DFT results

r2SCAN+rVV10 run on orthorhombic MoP₂(010) grown on wurtz-stannite Cu₂CdSiSe₄(110) (remark: this method failed a lab check: work of separation) finished: interfacial work of separation = 0.57 J m-2
r2SCAN+rVV10 run on rhombohedral Bi₃Se₄(0001) grown on trigonal SnSe₂(0001) finished: shortest interfacial contact distance = 3.48 Å, dipole potential step across the interface = -0.45 eV
r2SCAN+rVV10 run on orthorhombic TiP₂S₆(100) grown on perovskite CaSnO₃(010) finished: interfacial work of separation = 0.21 J m-2, shortest interfacial contact distance = 2.62 Å, dipole potential step across the interface = -0.17 eV
r2SCAN+rVV10 run on cubic LaPd₃(111) grown on trigonal Ti₃O(0001) finished: interfacial work of separation = 3.71 J m-2, shortest interfacial contact distance = 2.70 Å, contact potential = -1.00 eV
r2SCAN with HSE06 band edges run on TaIr on AlGaSb2(001) (remark: this method failed its lab check) finished: Ec − EF at the interface = 0.54 eV, EF − Ev at the interface = 0.31 eV
r2SCAN+rVV10 run on Pmmn CuTe(001) on I-42d CuInTe2(001) (remark: this method failed a lab check: work of separation) finished: interfacial work of separation = 0.16 J m-2
DFT-r2SCAN run on Al₃Cd in contact with a-HfO₂ (remark: a learned potential made the glass) finished: metal work function after separation from the dielectric = 4.135 eV, work of separation W_sep without relaxation = 2.013 J m-2
DFT-r2SCAN run on ScRe₂/GaN(0001̄) stack finished: interfacial energy σ = 0.20 J m-2